According to r2SCAN shifted to the HSE06 gap, SrAl2TiO6 (C2/c) has a RI at 589 nm (almost normal to the bc plane) of 1.73, an index of refraction along b at a wavelength of 589 nm of 1.78 and a principal index of refraction at λ = 589 nm with vibration direction 5° from c of 1.82.